According to transition-state theory on optB88-vdW//r2SCAN+rVV10, the reaction O-H* + MoO2Br2 → O-MoO2Br* + HBr at a full inhibitor layer of acetic acid (bound by AcOH + OH* → C2H3O2* + H2O; 3.4 per nm²), less one molecule per cell, on OH-terminated amorphous SiO<sub>2</sub> (4.1 OH nm⁻²) (1.45 nm² surface unit cell, gas-phase pressure of 10 Pa) (remark: not checked against measurements; one patch of a glass that a learned potential made; the slab has a lower form; with estimated vibrations) has a log10 of the net rate per site in s⁻¹, ignoring competing reactions (250 °C) of -0.1, a log10 of the net rate per site in s⁻¹, ignoring competing reactions (400 °C) of -0.3 and a log10 of the net rate per site in s⁻¹, ignoring competing reactions (550 °C) of -0.3.
At the transition-state theory on r2SCAN+rVV10 level, the reaction O-H* + MoCl5 → O-MoCl4* + HCl at a full inhibitor layer of iodoethane (bound by EtI + H* → C2H5* + HI; 4.5 per nm²) on OH-terminated amorphous Al<sub>2</sub>O<sub>3</sub> (7.2 OH nm⁻²) (1.11 nm² surface unit cell, gas-phase pressure of 10 Pa) (remark: not checked against measurements; from a constrained structure, not a true saddle; one patch of a glass that a learned potential made; the slab has a lower form; with estimated vibrations) shows a log10 of the net rate per site in s⁻¹, ignoring competing reactions (250 °C) of -5.9, a log10 of the net rate per site in s⁻¹, ignoring competing reactions (400 °C) of -5.1 and a log10 of the net rate per site in s⁻¹, ignoring competing reactions (550 °C) of -4.6.
According to transition-state theory on optB88-vdW//r2SCAN+rVV10, the reaction O-H* + MoO2Cl2 → O-MoO2Cl* + HCl at a full inhibitor layer of bis(dimethylamino)dimethylsilane (bound by SiMe2(NMe2)2 + H* → SiC4H12N* + C2H7N; 2.0 per nm²), less one molecule per cell, on β-Si<sub>3</sub>N<sub>4</sub>(0001) with 6.0 OH/nm² and 6.0 NH/nm² (1.50 nm² surface unit cell, gas-phase pressure of 10 Pa) (remark: not checked against measurements; the slab has a lower form; with estimated vibrations) has a log10 of the net rate per site in s⁻¹, ignoring competing reactions (250 °C) of 0.2, a log10 of the net rate per site in s⁻¹, ignoring competing reactions (400 °C) of 0.1 and a log10 of the net rate per site in s⁻¹, ignoring competing reactions (550 °C) of 0.1.
At the transition-state theory on rev-vdW-DF2//r2SCAN+rVV10 level, the reaction TiCl4 → TiCl3* + Cl* at a full inhibitor layer of aniline (bound by aniline → C6H6N* + ½ H2; 1.9 per nm²), less one molecule per cell, on clean Ru(0001) (1.57 nm² surface unit cell, gas-phase pressure of 10 Pa) (remark: not checked against measurements; from a constrained structure, not a true saddle; other bonds change too; the product can fall back, so it assumes a further step that takes 1 s; with estimated vibrations) shows a log10 of the net rate per site in s⁻¹, ignoring competing reactions (150 °C) of 2.9, a log10 of the net rate per site in s⁻¹, ignoring competing reactions (250 °C) of 2.5 and a log10 of the net rate per site in s⁻¹, ignoring competing reactions (350 °C) of 2.2.
According to transition-state theory on rev-vdW-DF2//r2SCAN+rVV10, the reaction Ti(NMe2)4 → C8H23N4Ti* + H* (by C-H scission; Ti(NMe2)4 = tetrakis(dimethylamido)titanium) on clean W(110) (1.13 nm² surface unit cell, gas-phase pressure of 10 Pa) (remark: this method missed its lab check on sticking probabilities) has a log10 of the net rate per site in s⁻¹, ignoring competing reactions (150 °C) of 4.2, a log10 of the net rate per site in s⁻¹, ignoring competing reactions (250 °C) of 4.2, a log10 of the net rate per site in s⁻¹, ignoring competing reactions (350 °C) of 4.1 and a log10 of the net rate per site in s⁻¹, ignoring competing reactions (450 °C) of 4.1.
At the transition-state theory on rev-vdW-DF2//r2SCAN+rVV10 level, the reaction HfCl4 → HfCl3* + Cl* at a full inhibitor layer of butylamine (bound by BuNH2 + OH* → C4H10N* + H2O; 4.2 per nm²), less one molecule per cell, on OH-terminated amorphous HfO<sub>2</sub> (6.7 OH nm⁻²) (1.19 nm² surface unit cell, gas-phase pressure of 10 Pa) (remark: not checked against measurements; an unconfirmed saddle; one patch of a glass that a learned potential made; the product can fall back, so it assumes a further step that takes 1 s; with estimated vibrations) shows a log10 of the net rate per site in s⁻¹, ignoring competing reactions (150 °C) of -3.5, a log10 of the net rate per site in s⁻¹, ignoring competing reactions (250 °C) of -2.8 and a log10 of the net rate per site in s⁻¹, ignoring competing reactions (350 °C) of -2.5.
At the transition-state theory on rev-vdW-DF2//r2SCAN+rVV10 level, the reaction [C2H6N]* + Mo(PhEt)2 → [C2H6N]Mo(PhEt)* + PhEt (Mo(PhEt)2 = bis(ethylbenzene)molybdenum) at a full inhibitor layer of bis(dimethylamino)dimethylsilane (bound by SiMe2(NMe2)2 → SiC4H12N* + C2H6N*; 1.1 per nm²) on TiN(100) (clean surface) (1.78 nm² surface unit cell, gas-phase pressure of 10 Pa) (remark: not checked against measurements; a structure isn't fully relaxed; from a constrained structure, not a true saddle; the true top may be higher; with estimated vibrations) shows a log10 of the net rate per site in s⁻¹, ignoring competing reactions (150 °C) of -19.1, a log10 of the net rate per site in s⁻¹, ignoring competing reactions (250 °C) of -15.8 and a log10 of the net rate per site in s⁻¹, ignoring competing reactions (350 °C) of -13.5.